Calculated properties

At the rev-vdW-DF2 level, subsurface interstitial O under the Ru/Si-terminated CsCl-type RuSi(110) surface (the most weakly bound atom of an adsorbed layer of 9.6 O atoms/nm² (7 per cell), with the others left on the surface, most stable site up to 2.15 Å deep) (remark: the layer reconstructs the surface, and other reconstructions may be lower; a whole plane shifted sideways, so it may depend on the slab's size; metastable, as a structure with another adatom moved lies lower) shows a height of O relative to the top atomic plane of the clean surface of -0.17 Å, an O–Si nearest-neighbour distance of 1.66 Å, an O–Ru nearest-neighbour distance of 2.11 Å, a minimum separation between this O and the remaining O adatoms of 2.43 Å and a Bader charge on O of -1.34 e.

According to rev-vdW-DF2, the TS geometry for migration of atomic oxygen into the ScSi(010) surface terminated by Sc (axes c < a < b, the most weakly bound atom of an adsorbed layer of 10.3 O atoms/nm² (6 per cell), with the others left on the surface, between its most stable site up to 2.15 Å deep and that 2.15 to 4.3 Å deep) (remark: the saddle leads to a state with a displaced host atom) has a height of O relative to the top atomic plane of the clean surface of -2.19 Å, an O–Si nearest-neighbour distance of 1.72 Å, an O–Sc nearest-neighbour distance of 2.01 Å, a minimum separation between this O and the remaining O adatoms of 3.55 Å and a Bader charge on O of -1.54 e.